First-principles data

When Bi on Ge's site next to a vacancy of Ge in diamond-cubic Ge [Fd-3m] (at the measured lattice, charge -2, spin 1/2, about Cs symmetry, nucleus: Ge with 3 Ge at 2.44 to 2.45 Å and 1 Bi at 2.73 Å, 4.62 Å from the atom with the most spin, mean of 2 alike) is calculated with PBEsol on HSE06 geometries (remark: probably depends on the cell's size; sensitive to the k-mesh), the net spin within the atom's Voronoi cell is 0.017 electrons.
We ran HSE06 hybrid DFT on a complex of F at the O position and a vacant O site in hafnon (HfSiO4) (charge -2, spin 1/2, about Cs symmetry, nucleus: Hf with 7 O at 2.20 to 2.72 Å and 1 Si at 2.51 Å, with the most spin) and found that its net spin within the atom's Voronoi cell is 0.446 electrons, its N_s↑ − N_s↓ in the atom's PAW sphere is 0.002 electrons, its spin-up minus spin-down p occupation in the atom's PAW sphere is 0.006 electrons and its atomic d spin population ρ_d (PAW sphere) is 0.353 electrons.